Calculated properties

Calculations on BrMoTe4 in P-1 (at 1 GPa) with DFT (PBE) yield a theoretical smallest direct gap of 0.914 eV.
With DFT (PBE), we obtain for the titanium molybdenum nitride TiMo3N4 in P-6m2 (-0.75% biaxial strain in the (0001) plane) a volume of 9.9 Å³/atom.
Calculations on AgBrINa in R3m with DFT (PBEsol) (remark: without LO-TO splitting) yield a highest zone-center phonon of 146 cm-1.
With DFT (PBE), we obtain for ordered Mg0.625Hg0.375 in P63/mcm (+3% shear strain between [1-100] and [11-20]) a mean distance to the nearest neighbour of 2.855 Å, a shortest distance from Mg to its first shell of neighbours of 2.812 Å and a longest distance from Mg to its first shell of neighbours of 3.785 Å.
Calculations on the barium strontium titanium selenide BaSrTi2Se6 in P4/mmm (at 2 GPa) with revPBE yield a theoretical band gap of 0.00 eV.
Calculations on RuPtNi2Si4 in Pm with DFT (r2SCAN) yield a density of 8.287 g/cm³, a mean distance to the nearest neighbour of 2.337 Å, a lattice constant a of 5.472 Å, a lattice constant b of 3.186 Å, a lattice constant c of 6.044 Å and a β of the conventional cell of 90.06 °.
Calculations on Ga8GeO16Sn in P-1 (-3% biaxial strain in the (010) plane) with SCAN yield a theoretical smallest direct gap of 2.967 eV.
With PET-OMat-S (machine-learned potential), we obtain for the yttrium aluminum nitride YAlN2 in P-3m1 a shear modulus (Hill average) of 96.46 GPa, a Young's modulus (Hill average) of 245.0 GPa, an elastic constant C11 of 317.1 GPa, an elastic constant C12 of 129.4 GPa, an elastic constant C13 of 72.85 GPa and an elastic constant C33 of 415.2 GPa.
Calculations on intermetallic NbMo in Cmmm with DFT (PBEsol) yield a volume of 16.2 Å³/atom.
With DFT (PBEsol), we obtain for Nb2Mo2CN3 in P2/m (+2% uniaxial strain along [010]) a density of states within about 0.2 eV of the Fermi level of 0.268 states/eV per atom, an energy relative to the unstrained cell of 6.689 meV/atom and a uniaxial stress, positive in tension of 10.30 GPa.
Calculations on the lanthanum rhodium arsenide LaRhAs in I41md with DFT (PBEsol) yield a theoretical band gap of 0.00 eV.
Calculations on GeSi11 in Cm with DFT (PBE) yield a theoretical band gap of 0.39 eV.
With DFT (PBEsol), we obtain for BCGa2W2 in Amm2 a theoretical band gap of 0.00 eV.
Calculations on the vanadium oxide VO in R-3m (+0.5% uniaxial strain along [0001]) with PBEsol+U yield a theoretical band gap of 2.47 eV.
Calculations on Y2FeGa10 in I4/mmm with DFT (PBE) yield a formation energy of -0.32 eV/atom.
With MACE-MPA-0 (machine-learned potential), we obtain for AsCN4Ta6 in Pm (+1% uniaxial strain along [100]) an energy relative to the unstrained cell of 0.415 meV/atom and a uniaxial stress, positive in tension of 1.026 GPa.